PBEsol on HSE06 geometries run on monoclinic InGaZnO4 [P2/m, #10], oxygen divacancy, Ga and Zn ordered in rows, charge +1, spin 1/2, on the O site with 3 In and 1 Zn at a mean 2.12 Å and the O site with 3 In and 1 Zn at a mean 2.12 Å, about C2h symmetry (remark: this charge is never the stable one) finished: combined contribution of all gallium atoms to the net spin magnetisation = 0.04 electrons, combined contribution of all indium atoms to the net spin magnetisation = 0.35 electrons, combined contribution of all oxygen atoms to the net spin magnetisation = 0.46 electrons, combined contribution of all zinc atoms to the net spin magnetisation = 0.14 electrons